Calculated properties

orthorhombic ScLaSrO₄ (space group Cmc2₁, #36) was studied in r2SCAN, where its hole mass along the a-axis equals 0.78 m_0, its hole effective mass along the c axis equals 1.6 m_0 and its b-axis hole effective mass equals 24 m_0.
double perovskite RuLaCa₂O₆ was studied in r2SCAN, where its b-axis hole effective mass equals 5.2 m_0, its mh* (23° from a*) equals 5.3 m_0 and its hole effective mass at 4° from [101̄] equals 11 m_0.
KIn2UCl8 (space group P2/m) was studied in r2SCAN+rVV10, where its hole effective mass mh* at 5° from the (001) normal equals 3.6 m_0, its b-axis hole effective mass equals 5.8 m_0 and its mh* (5° from a) equals 18 m_0.
rhombohedral TbRbTe₂ (space group R3̄m, #166) was studied in r2SCAN+rVV10, where its valence-band hole effective mass within the ab plane equals 0.37 m_0 and its hole effective mass along the c axis equals 2.5 m_0.
monoclinic C₄H₈N₆O₂ (space group P2₁/c, #14) was studied in r2SCAN+rVV10, where its hole effective mass at 19° from [101̄] equals 3.0 m_0, its mh* (35° from a*) equals 4.3 m_0 and its b-axis hole effective mass equals 15 m_0.
Within r2SCAN, monoclinic CaTl₂K₃O₆ (space group C2/m, #12) is found to have a b-axis hole effective mass of 2.2 m_0, a mh* (19° from a) of 2.5 m_0 and a hole effective mass mh* at 19° from the (001) normal of 6.0 m_0.
CePdF6 (space group P-31c) was studied in r2SCAN, where its valence-band hole effective mass within the ab plane equals 20 m_0 and its hole effective mass along the c axis equals 8.2 m_0.
orthorhombic C₄H₉FNO₃P (space group P2₁2₁2₁, #19) was studied in r2SCAN+rVV10, where its b-axis hole effective mass equals 12 m_0, its hole effective mass along the c axis equals 23 m_0 and its hole mass along the a-axis equals 27 m_0.
Within r2SCAN, La4Cu6MnS10 (space group P-1) is found to have a hole effective mass at 10° from [111] of 1.1 m_0, a hole effective mass at 24° from [11̄0] of 2.1 m_0 and a hole effective mass at 15° from [111̄] of 3.0 m_0.
Within r2SCAN+rVV10, triclinic C₁₂H₁₄N₂O₃ (space group P1̄, #2) is found to have a hole band mass in a direction inclined at 17° to [001] of 6.7 m_0, a mh* (29° from a*) of 14 m_0 and a hole effective mass at 17° from [11̄0] of 26 m_0.
monoclinic BaTiAs₂O₈ (space group C2/m, #12) was studied in r2SCAN, where its b-axis hole effective mass equals 1.5 m_0, its hole effective mass at 13° from [101̄] equals 2.1 m_0 and its hole effective mass at 9° from [101] equals 28 m_0.
C8H4N8 (space group P21) was studied in r2SCAN+rVV10, where its hole mass along the a-axis equals 2.1 m_0 and its b-axis hole effective mass equals 2.5 m_0.